Simulation summary

compound	symmetry	measured	functional	result
monoclinic ZrTiC	C2/m	-	phonons alone in r²SCAN, at 300 K	electronic mean free path ℓ at T = 300 K from r²SCAN, with any spin–orbit coupling correction included 4.5 nm; phonon-limited electrical resistivity at 300 K 36.47 micro-ohm cm
Tm2Sc3S6	C2/m	-	phonons alone in r²SCAN, at 300 K	electronic mean free path ℓ at T = 300 K from r²SCAN, with any spin–orbit coupling correction included 6.0 nm; r2SCAN electron-phonon resistivity at 300 K, SOC-corrected where applicable 27.79 micro-ohm cm
monoclinic Sc3Se2S2	C2/m	-	phonons alone in r²SCAN, at 300 K	electronic mean free path ℓ at T = 300 K from r²SCAN, with any spin–orbit coupling correction included 8.8 nm; r2SCAN electron-phonon resistivity at 300 K, SOC-corrected where applicable 32.81 micro-ohm cm
CaZn5	P6/mmm	-	phonons alone in r²SCAN, at 300 K	electronic mean free path ℓ at T = 300 K from r²SCAN, with any spin–orbit coupling correction included 10.6 nm; r2SCAN electron-phonon resistivity at 300 K, SOC-corrected where applicable 12.20 micro-ohm cm
monoclinic Ti8CN2	C2/m	-	phonons alone in r²SCAN, at 300 K	electronic mean free path ℓ at T = 300 K from r²SCAN, with any spin–orbit coupling correction included 4.8 nm; phonon-limited electrical resistivity at 300 K 88.35 micro-ohm cm
tetragonal CaCu2Au4	I4/mmm	-	the Boltzmann equation for a metal (on r²SCAN's electron-phonon coupling, with PBEsol's spin-orbit correction)	electronic mean free path ℓ at T = 300 K from r²SCAN, with any spin–orbit coupling correction included 11.0 nm; r2SCAN electron-phonon resistivity at 300 K, SOC-corrected where applicable 13.16 micro-ohm cm; r2SCAN resistivity of a square wire of width 8 nm at 300 K, including any spin-orbit correction 28.2 micro-ohm cm; Drude relaxation time at 300 K 12.2 fs; maximum-to-minimum directional resistivity ratio from r2SCAN with any spin-orbit coupling correction 1.21; r2SCAN electron-phonon resistivity at 300 K in the lowest-resistivity direction, including any SOC correction 12.40 micro-ohm cm
orthorhombic Zr3ZnO	Cmcm	-	phonons alone in r²SCAN, at 300 K	electronic mean free path ℓ at T = 300 K from r²SCAN, with any spin–orbit coupling correction included 3.0 nm; r2SCAN electron-phonon resistivity at 300 K, SOC-corrected where applicable 55.00 micro-ohm cm
hexagonal Zr5Ge3	P63/mcm	-	phonons alone in r²SCAN, at 300 K	electronic mean free path ℓ at T = 300 K from r²SCAN, with any spin–orbit coupling correction included 6.4 nm; r2SCAN electron-phonon resistivity at 300 K, SOC-corrected where applicable 42.37 micro-ohm cm
cubic Hf2ReZn	Fm-3m	-	the Boltzmann equation for a metal (on r²SCAN's electron-phonon coupling, with PBEsol's spin-orbit correction)	electronic mean free path ℓ at T = 300 K from r²SCAN, with any spin–orbit coupling correction included 10.2 nm; phonon-limited electrical resistivity at 300 K 21.80 micro-ohm cm; r2SCAN resistivity of a square wire of width 8 nm at 300 K, including any spin-orbit correction 55.3 micro-ohm cm; r2SCAN Drude scattering time τ of electrons at 300 K, including any SOC correction 20.7 fs; maximum-to-minimum directional resistivity ratio from r2SCAN with any spin-orbit coupling correction 1.00; r2SCAN electron-phonon resistivity at 300 K in the lowest-resistivity direction, including any SOC correction 21.80 micro-ohm cm
monoclinic Ni6Zn5Al	P2/m	-	phonons alone in r²SCAN, at 300 K	electronic mean free path ℓ at T = 300 K from r²SCAN, with any spin–orbit coupling correction included 25.6 nm; phonon-limited electrical resistivity at 300 K 4.46 micro-ohm cm
tetragonal Zr3Tc2In	P4/mmm	-	phonons alone in r²SCAN, at 300 K	electronic mean free path ℓ at T = 300 K from r²SCAN, with any spin–orbit coupling correction included 8.1 nm; r2SCAN electron-phonon resistivity at 300 K, SOC-corrected where applicable 22.55 micro-ohm cm
hexagonal YPd2Al	P63/mmc	-	phonons alone in r²SCAN, at 300 K	electronic mean free path ℓ at T = 300 K from r²SCAN, with any spin–orbit coupling correction included 7.7 nm; phonon-limited electrical resistivity at 300 K 16.51 micro-ohm cm
AlB2-type ZrB2	P6/mmm	resistivity 9.2 μΩ cm (hexagonal)	phonons alone in r²SCAN, at 300 K	electronic mean free path ℓ at T = 300 K from r²SCAN, with any spin–orbit coupling correction included 47.2 nm; phonon-limited electrical resistivity at 300 K 5.16 micro-ohm cm
orthorhombic HfTiGe4	Amm2	-	the Boltzmann equation for a metal (on r²SCAN's electron-phonon coupling, with PBEsol's spin-orbit correction)	electronic mean free path ℓ at T = 300 K from r²SCAN, with any spin–orbit coupling correction included 8.7 nm; r2SCAN electron-phonon resistivity at 300 K, SOC-corrected where applicable 37.76 micro-ohm cm; r2SCAN resistivity of a square wire of width 8 nm at 300 K, including any spin-orbit correction 52.8 micro-ohm cm; Drude relaxation time at 300 K 14.77 fs; maximum-to-minimum directional resistivity ratio from r2SCAN with any spin-orbit coupling correction 3.63; r2SCAN electron-phonon resistivity at 300 K in the lowest-resistivity direction, including any SOC correction 27.71 micro-ohm cm
hexagonal SmNbB4	P6/mmm	-	phonons alone in r²SCAN, at 300 K	electronic mean free path ℓ at T = 300 K from r²SCAN, with any spin–orbit coupling correction included 25.9 nm; r2SCAN electron-phonon resistivity at 300 K, SOC-corrected where applicable 8.35 micro-ohm cm
Ba3Sn5	Cmcm	-	the Boltzmann equation for a metal (on r²SCAN's electron-phonon coupling, with PBEsol's spin-orbit correction)	electronic mean free path ℓ at T = 300 K from r²SCAN, with any spin–orbit coupling correction included 3.1 nm; r2SCAN electron-phonon resistivity at 300 K, SOC-corrected where applicable 147.52 micro-ohm cm; r2SCAN resistivity of a square wire of width 8 nm at 300 K, including any spin-orbit correction 163.9 micro-ohm cm; Drude relaxation time at 300 K 8.22 fs; maximum-to-minimum directional resistivity ratio from r2SCAN with any spin-orbit coupling correction 1.45; r2SCAN electron-phonon resistivity at 300 K in the lowest-resistivity direction, including any SOC correction 132.15 micro-ohm cm